DFT results

Formula, System, Functional, Remark, Result
atomic N adsorbed on Si-terminated hexagonal MoSi2(10-11), -, rev-vdW-DF2, -, "Bader charge on the adsorbate (net) -1.91 e; work-function difference between the surface with and without the adsorbate, one adsorbate per 1.07 nm² 0.07 eV; highest unscaled harmonic adsorbate frequency ω_max 649 1/cm"
Σ21 (541)[-111] symmetric tilt grain boundary in bcc Mo, -, RPBE, not checked against measurements, work of separation per unit area 3.84 J/m²
reaction [Cu(H2O)6]²⁺ + C3H6NO2⁻ ⇌ [Cu(C3H6NO2)(H2O)4]⁺ + 2 H2O in aqueous solution, "ligand, in any protonation state: β-alaninate", r2SCAN-D4/SMD//B3LYP-D4 with 12 explicit outer waters, the same calculation in ωB97M-V/SMD missed its lab check; the method's mean absolute error on like measurements is 1.9 log units, binding constant expressed as log10 K at 25 °C 11.5
isolated Ar⁰–Rb⁰ atom pair, "lowest electronic state found, positive if the Rb end is positive", scalar-relativistic r2SCAN, -, electric dipole moment at an internuclear distance of 0.5 Å 0.46 D; electric dipole moment at an internuclear distance of 0.6 Å 1.04 D; electric dipole moment at an internuclear distance of 0.7 Å 0.76 D; electric dipole moment at an internuclear distance of 0.8 Å 0.60 D; electric dipole moment at an internuclear distance of 0.9 Å 0.44 D; electric dipole moment at an internuclear distance of 1 Å 0.41 D
orthorhombic MoB, -, r2SCAN, not checked against measurements, ballistic conductance per unit area across the (111) plane 1.04 ×10¹⁵ S/m²; average Sharvin conductance per unit area over all plane orientations 1.03 ×10¹⁵ S/m²
the gas-phase ion-pair formation e⁻ + MoCp(CO) → Mo(CO)⁺ + Cp⁻ + e⁻, -, PBE0-D3(BJ)//ωB97X-D3(BJ), not checked against measurements; a ground state's spin is unsure, 0 K thermochemical limit for the reaction 8.71 eV
amorphous In-Ga-Zn oxide (In:Ga:Zn = 3:1:1), "In atom (neighbours O at 2.10, 2.13, 2.18, 2.18 and 2.21 Å; nearest metal Ga at 3.00 Å; 2.24 Å from the defect) at an O vacancy (charge +1; the missing O was bonded to 4 In; nearest metals In at 2.1 Å, In at 2.2 Å, In at 2.6 Å, In at 2.6 Å and In at 3.7 Å)", r2SCAN, not checked against measurements; a learned potential made the glass; it may ionize in a larger cell; this method's Ga and In couplings were 30 to 70% too small in two measured radicals; the isotropic part lacks core polarization; this form is never the stable one in HSE06, ¹¹⁵In Fermi contact hyperfine coupling 858 MHz; ¹¹⁵In hyperfine coupling tensor principal component (smallest in magnitude) 834 MHz; principal hyperfine parameter A_ii of ¹¹⁵In (second largest in magnitude) 835 MHz; ¹¹⁵In HFCC (largest-magnitude principal component) 905 MHz
reaction Al(N(CH3)2)2(iPr-amd)* → Al(N(CH3)2)(iPr-amd)* + N(CH3)2* on Al-terminated θ-CuAl2(001), "iPr-amd: N,N'-diisopropylacetamidinate", RPBE//rev-vdW-DF2, -, "forward barrier E_a,fwd, referenced to the adsorbed reactant 0.52 eV; E_TS relative to the gas-phase reactant 0.42 eV"
Q³ α-cristobalite SiO2(101) surface (4.9 SiOH nm⁻²), "band of the symmetric C-H stretch of CH2 bonded to two C (mixed with the symmetric C-H stretch of CH3 bonded to C; one mode per cell) at the reacting site after the step O-H* + Si(nPr)Cl3 → O-Si(nPr)Cl2* + HCl, 1.6 nm² cell", PBEsol, such values missed their lab check in r2SCAN+rVV10; the product may have lower forms, harmonic vibrational wavenumber ν̃ 2951 1/cm
InGaZnO4 in the amorphous state, "Ga atom (bonded to 4 O; 3.30 Å from the defect) at an O vacancy (charge 0; the missing O was bonded to 3 In and 1 Ga; nearest metals In at 1.8 Å, In at 2.0 Å, In at 2.2 Å, Ga at 2.4 Å and Ga at 3.3 Å)", LAK on r2SCAN geometries, such values missed their lab check; a learned potential made the glass, ⁷¹Ga quadrupolar coupling constant C_Q 20.3 MHz
bare TiSi2 (001) substrate (C54 phase), "C atom (in C4H10Ga; bonded to 2 H, C and Ga, and to Ti of the surface) of reacted GaEt3 (split into C4H10Ga (on Si and Ti) and C2H5 (on Si and Ti)), coverage 0.64 per nm²", r2SCAN ΔSCF on r2SCAN+rVV10 geometries, "not checked against measurements; the thin slab distorts; the surface is metastable, as it has a lower form; other products may be lower", "core-level C 1s binding-energy shift (relative to C bonded to 2 H, C and Ga in gaseous GaEt3, after adding the adsorbate-free surface's work function) -1.13 eV; initial-state part of the C 1s shift (relative to C bonded to 2 H, C and Ga in gaseous GaEt3, after adding the adsorbate-free surface's work function) 1.27 eV; final-state (screening) part of the C 1s shift (relative to C bonded to 2 H, C and Ga in gaseous GaEt3, after adding the adsorbate-free surface's work function) -2.40 eV"
Mo(NMe2)4 adsorbed on bare TiN(100), "coverage 0.86 per nm², intact", rev-vdW-DF2, the same calculation in r2SCAN+rVV10 missed its lab check, adsorption energy E_ads (negative = exothermic) -2.58 eV